Ca4Al6O12S [I-43m], at 600 K; r²SCAN; 100 × F_cubic/F_harmonic at classical thermal displacements 21; percentage contribution of four-phonon processes to the scattering of heat-carrying phonons 22; tunnelling contribution as a percentage of thermal conductivity 30
cubic KCdF3 [Pm-3m], holes; HSE06 with spin–orbit coupling; thermopower at 600 K for a doping level of 1e+18 cm⁻³ 750 μV K⁻¹; thermopower at 600 K for a doping level of 1e+19 cm⁻³ 551 μV K⁻¹; thermopower at 600 K for a doping level of 1e+20 cm⁻³ 353 μV K⁻¹; thermopower at 600 K for a doping level of 1e+21 cm⁻³ 155 μV K⁻¹